rev-vdW-DF2 run on MoO2Cl2* dissociation into MoOCl2* and O* on Si-terminated Mo3Si(110) with 14.8 preadsorbed H atoms per nm², A = 1.35 nm² (remark: the layer rearranges into a higher form than its reference, and a lower one may exist; a lower path, on which other bonds change too, may exist) finished: r(Mo···O) of the scissile bond in the transition structure = 2.68 Å, magnitude of the imaginary vibrational wavenumber at the saddle point, slab kept rigid = 186 1/cm, net Bader charge of the adsorbate at the transition state = -2.61 e, E_ZPE(TS) − E_ZPE(IS) = -0.03 eV
rev-vdW-DF2 run on MoOCl3* dissociation to MoCl3* + O* on B/Mo(110) with 23.2 B atoms/nm², A = 1.12 nm² (remark: the barrier may be too high, as the path starts above the reactants' lowest state) finished: r(Mo···O) of the scissile bond in the transition structure = 3.08 Å, magnitude of the imaginary vibrational wavenumber at the saddle point, slab kept rigid = 30 1/cm, net Bader charge of the adsorbate at the transition state = -1.22 e, E_ZPE(TS) − E_ZPE(IS) = -0.03 eV